DFT results

AlGa2P3 [No. 119], uniaxially strained by +1% along [100] | GGA-PBEsol | lattice constant c 16.25 Å | density 3.532 g/cm³ | mean distance to the nearest neighbour 2.360 Å | shortest distance from P to its first shell of neighbours 2.357 Å | longest distance from P to its first shell of neighbours 2.369 Å | mean transverse strain -0.242 %
PbSn4Se5 [I4/mmm], +0.75% uniaxial strain along [100] | GGA-PBEsol | lattice constant c 29.89 Å | density 6.679 g/cm³ | mean distance to the nearest neighbour 2.964 Å | shortest distance from Se to its first shell of neighbours 2.949 Å | longest distance from Se to its first shell of neighbours 3.047 Å | mean transverse strain -0.243 %
Ce2NiSi3 [P-6m2], -1.5% uniaxial strain along [11-20] | GGA-PBEsol | lattice constant c 7.913 Å | density 6.359 g/cm³ | mean distance to the nearest neighbour 2.537 Å | shortest distance from Ce to its first shell of neighbours 2.982 Å | longest distance from Ce to its first shell of neighbours 3.118 Å | mean transverse strain 0.568 %
NaBiZr2O6 [R3], +2% biaxial strain in the (10-10) plane | r²SCAN | lattice constant c 14.70 Å | density 6.039 g/cm³ | mean distance to the nearest neighbour 2.117 Å | shortest distance from Zr to its first shell of neighbours 2.016 Å | longest distance from Zr to its first shell of neighbours 2.268 Å | strain normal to the (10-10) plane -1.252 %
CaB2SnO6 [No. 148], ε_biax = -1% in the (10-10) plane | GGA-PBE | lattice constant c 16.18 Å | density 4.074 g/cm³ | mean distance to the nearest neighbour 1.553 Å | shortest distance from Sn to its first shell of neighbours 2.079 Å | longest distance from Sn to its first shell of neighbours 2.093 Å | strain normal to the (10-10) plane 0.666 %; vs measured: unstrained CaB2SnO6 (nordenskioldite, dolomite type, R-3): a = 4.858, c = 16.08 Å; unstrained CaB2SnO6 (nordenskiöldine, dolomite type, R-3): density = 4.22 g/cm³ (calculated from X-ray cell)
MoSiC2 [No. 186], ε_biax = -1% in the (10-10) plane | GGA-PBEsol | lattice constant c 11.01 Å | density 5.412 g/cm³ | mean distance to the nearest neighbour 1.914 Å | shortest distance from Si to its first shell of neighbours 1.866 Å | longest distance from Si to its first shell of neighbours 1.923 Å | strain normal to the (10-10) plane 0.791 %
kesterite SnZnCu2S4, uniaxially strained by +3% along [100] | GGA-PBE | lattice constant c 10.82 Å | density 4.427 g/cm³ | mean distance to the nearest neighbour 2.351 Å | shortest distance from Zn to its first shell of neighbours 2.373 Å | longest distance from Zn to its first shell of neighbours 2.375 Å | mean transverse strain -1.104 %; vs measured: unstrained SnZnCu2S4 (kesterite, I-4): a = 5.434, c = 10.868 Å (powder, X-ray diffraction); unstrained SnZnCu2S4 (tetragonal, I-4): density = 4.49 g/cm³ (directly measured density)
AuCuClI [No. 25] | PBE+D3(BJ) (remark: doubtful) | lattice constant c 6.071 Å
SrCaCu2Se4 [P4/mmm], -1.5% biaxial strain in the (100) plane | GGA-PBE | lattice constant c 8.039 Å | density 4.948 g/cm³ | mean distance to the nearest neighbour 2.625 Å | shortest distance from Ca to its first shell of neighbours 3.077 Å | longest distance from Ca to its first shell of neighbours 3.135 Å | strain normal to the (100) plane 0.857 %
trigonal Te, ε_biax = -0.75% in the (10-10) plane | GGA-PBE | lattice constant c 5.912 Å | density 6.081 g/cm³ | mean distance to the nearest neighbour 2.889 Å | shortest distance from Te to its first shell of neighbours 2.887 Å | longest distance from Te to its first shell of neighbours 2.893 Å | strain normal to the (10-10) plane 0.891 %; vs measured: unstrained Te (A8, P3121): density = 6.23 g/cm³ (X-ray); unstrained Te (hexagonal, P3121): a = 4.45, c = 5.92 Å
GeSi3 [No. 156], ε_biax = +1% in the (10-10) plane | GGA-PBE | lattice constant c 6.510 Å | density 3.016 g/cm³ | mean distance to the nearest neighbour 2.396 Å | shortest distance from Si to its first shell of neighbours 2.387 Å | longest distance from Si to its first shell of neighbours 2.462 Å | strain normal to the (10-10) plane -0.423 %
tetragonal TiBaO3, uniaxially strained by +1% along [001] | GGA-PBE (remark: doubtful) | lattice constant c 4.223 Å; vs measured: unstrained TiBaO3 (tetragonal perovskite, P4mm): a = 3.992, c = 4.032 Å